Simulation summary

Within PET-OMat-S (machine-learned potential), a rubidium dopant on a cesium site (Rb$_{Cs}$) in CsAuH$_3$ (I4/mmm, no. 139) (site fraction 1/6) is found to have an energy of substitution of 0.1 eV.
Within DFT-PBEsol, a strontium dopant on a rubidium site (Sr$_{Rb}$) in RbAuC$_2$ (P4/mmm, no. 123) (site fraction 1/8) is found to have an energy of substitution of -0.8 eV.
Ir substituting for Pt (site 1 of 4) in V2Pt9Ag (P4/mmm) (1 in 18) was studied in DFT-PBEsol, where its energy of substitution equals 0.8 eV.
An indium dopant on a gallium site (In$_{Ga}$) in HfPtGa (P$\bar{6}$2c, no. 190) (site fraction 1/12) was studied in DFT-r2SCAN, where its energy of substitution equals 0.6 eV.
Within DFT-r2SCAN, a sulfur dopant on an oxygen site (S$_{O}$) in cubic double perovskite Sr$_2$GaTaO$_6$ (site fraction 1/18) (remark: doubtful: the cell's symmetry or starting geometry may have kept it from a lower structure) is found to have an energy of substitution of 4.3 eV.
A chromium dopant on a silicon site (Cr$_{Si}$) (site 1 of 2) in Pt$_2$Si (P31m, no. 157) (site fraction 1/9) was studied in optB88-vdW (remark: doubtful: it includes the strain energy of another functional's geometry), where its energy of substitution equals 2.2 eV.
A gallium dopant on a tin site (Ga$_{Sn}$) in Nb$_6$IrSn (Pm$\bar{3}$, no. 200) (site fraction 1/4) was studied in DFT-PBEsol, where its energy of substitution equals -0.5 eV.
A platinum dopant on a boron site (Pt$_{B}$) in wurtzite BP (site fraction 1/36) was studied in PET-MAD-S 1.6 (machine-learned potential), where its energy of substitution equals 3.2 eV.
A silver dopant on a platinum site (Ag$_{Pt}$) (next to 2 Co, 4 Fe, 2 Ni and 4 Pt) in Fe$_4$Co$_2$Pt$_5$Ni$_5$ (Amm2, no. 38) (site fraction 1/10) was studied in r2SCAN+rVV10 (remark: doubtful: it includes the strain energy of another functional's geometry), where its energy of substitution equals 1.3 eV.
An antimony dopant on a tin site (Sb$_{Sn}$) in La$_4$Sn$_3$ (I$\bar{4}$3d, no. 220) (site fraction 1/12) was studied in r2SCAN+SOC, where its energy of substitution equals -1.0 eV.
Within r2SCAN+D3(BJ)-ATM, a titanium dopant on a bismuth site (Ti$_{Bi}$) in LaBiAl$_2$O$_6$ (Imm2, no. 44) (site fraction 1/4) is found to have an energy of substitution of -3.2 eV.
Pb substituting for Au in purple plague (AuAl2) (Fm-3m) (1 in 16) was studied in PET-OMat-S (machine-learned potential), where its energy of substitution equals 2.4 eV.
Within DFT-PBEsol, a lead dopant on an indium site (Pb$_{In}$) in PdNiIn$_4$ (Fmmm, no. 69) (site fraction 1/16) is found to have an energy of substitution of 0.4 eV.
Within r2SCAN+SOC, a tin dopant on an indium site (Sn$_{In}$) (site 4 of 6) in Au$_5$Ag$_2$In$_6$Sb$_2$ (P1, no. 1) (site fraction 1/12) (remark: doubtful: it includes the strain energy of another functional's geometry) is found to have an energy of substitution of 0.4 eV.
A cadmium dopant on an aluminum site (Cd$_{Al}$) in LaNiAl (P2$_1$/c, no. 14) (site fraction 1/8) was studied in r2SCAN+SOC (remark: doubtful: it includes the strain energy of another functional's geometry), where its energy of substitution equals 0.8 eV.
Within revTPSS, a scandium dopant on a titanium site (Sc$_{Ti}$) in Ti$_2$Ir$_6$B (Fm$\bar{3}$m, no. 225) (site fraction 1/8) (remark: doubtful: it includes the strain energy of another functional's geometry) is found to have an energy of substitution of -0.5 eV.
A chlorine dopant on a sulfur site (Cl$_{S}$) in Ti$_2$S$_3$ (R$\bar{3}$, no. 148) (site fraction 1/18) was studied in PET-MAD-S 1.6 (machine-learned potential), where its energy of substitution equals 0.1 eV.
Within DFT-HSE06, a gold dopant on a zirconium site (Au$_{Zr}$) in reidite (ZrSiO$_4$) (site fraction 1/8) is found to have an energy of substitution of 15.1 eV.
A nickel dopant on a gold site (Ni$_{Au}$) in HfAuIn (P$\bar{6}$m2, no. 187) (site fraction 1/12) was studied in SevenNet-l3i5 (machine-learned potential), where its energy of substitution equals 0.2 eV.
An iodine dopant on a tellurium site (I$_{Te}$) (next to 3 Mg and 1 Zn) in MgZn$_2$SeTe$_2$ (P3m1, no. 156) (site fraction 1/18) was studied in DFT-PBEsol, where its energy of substitution equals 0.2 eV.
Within r2SCAN+D3(BJ), an antimony dopant on a selenium site (Sb$_{Se}$) (site 2 of 7) in GeGa$_4$Se$_7$ (Pc, no. 7) (site fraction 1/28) (remark: doubtful: it includes the strain energy of another functional's geometry) is found to have an energy of substitution of 2.1 eV.
Te substituting for Zn in ilmenite-type ZnGeO3 (R-3) (1 in 8) was studied in r2SCAN+SOC, where its energy of substitution equals 6.3 eV.
Within DFT-PBEsol, a dysprosium dopant on an yttrium site (Dy$_{Y}$) in YZr$_{11}$ (P6/mmm, no. 191) (site fraction 1/4) (remark: doubtful) is found to have an energy of substitution of 0.0 eV.
A scandium dopant on an yttrium site (Sc$_{Y}$) (next to 12 Ni and 4 Y) in Y$_3$Ni$_8$Ag (R3m, no. 160) (site fraction 1/9) was studied in BEEF-vdW (remark: doubtful: it includes the strain energy of another functional's geometry), where its energy of substitution equals -0.2 eV.